Computed values

Compound & Space group & Case & Functional & Remark & Result \\
\hline
tetragonal Ti$_{4}$CoAg$_{3}$ & P4/mmm, no. 123 & - & PET-OMat-S (machine-learned potential) & - & C$_{44}$ 48.04 GPa; Poisson's ratio (Voigt–Reuss–Hill average) 0.375; aggregate compressional wave velocity V$_{P}$ 4.553 km s⁻¹; shear sound speed (polycrystalline) 2.038 km s⁻¹; θ$_{D}$^el 270.5 K \\
tetragonal DySnO & P4/nmm, no. 129 & - & MACE-MPA-0 (machine-learned potential) & not the ground state & C$_{44}$ 11.38 GPa; Poisson's ratio (Voigt–Reuss–Hill average) 0.325; aggregate compressional wave velocity V$_{P}$ 3.518 km s⁻¹; shear sound speed (polycrystalline) 1.790 km s⁻¹; θ$_{D}$^el 216.7 K \\
tetragonal BaLi$_{2}$O$_{2}$ & I4$_{1}$/amd, no. 141 & - & MACE-MPA-0 (machine-learned potential) & - & frequency of the lowest Γ-point optical mode (negative values denote imaginary frequencies) -49.37 cm^-1 \\
Cs3SF & Pm-3m & - & MS2 & - & V/N 36.0 Å³ per atom \\
Ga2Br3I3 & P-6 & at 3 GPa & HSE06+D3(BJ) & - & computed smallest valence-to-conduction band gap at the same k-point 2.964 eV \\
tetragonal Ba$_{2}$Li$_{3}$Se$_{2}$Te$_{2}$ & I4/mmm, no. 139 & - & r²SCAN & - & formation enthalpy -1.44 eV per atom \\
C7H8Cl2O4 & C2 & at 8 GPa & HSE06+D3 & - & computed band gap 5.09 eV \\
rhombohedral In$_{7}$Te$_{10}$ & R32, no. 155 & - & HSE06 & - & computed band gap 1.76 eV \\